rev-vdW-DF2 predicts that an ordered monolayer of the phosphonic acid C12H11O3P (R-PO(OH)2 → RPO3H* + ½ H2, R = biphenyl-4-yl) on clean copper (100) surface (surface density 4.51 molecules per nm², 2 in each cell) (remark: this kind of calculation missed its lab check; such changes were mostly too negative) has a ΔWF upon coating of -1.77 eV. optB88-vdW on rev-vdW-DF2 geometries predicts that an ordered monolayer of the aminosilane C10H17NSi (O-H* + R-SiMe2(NMe2) → O-SiMe2R* + HNMe2, R = phenyl) on (0001)-oriented α-Al2O3 with a hydroxylated surface (15.3 bridging OH sites/nm²) (surface density 2.04 molecules per nm², 2 in each cell) (remark: this kind of calculation missed its lab check; such changes were mostly too negative) has a coating-induced work function change Δφ from the vacuum level shift under flat-band conditions of 0.36 eV. BEEF-vdW on rev-vdW-DF2 geometries gives an ordered monolayer of the phosphonic acid C18H39O3P (R-PO(OH)2 → RPO3* + H2, R = octadecyl) on bare Mo(110) (4.77 molecules per nm², 1 per cell) (remark: this kind of calculation missed its lab check; such changes were mostly too negative) a ΔWF upon coating of -1.11 eV.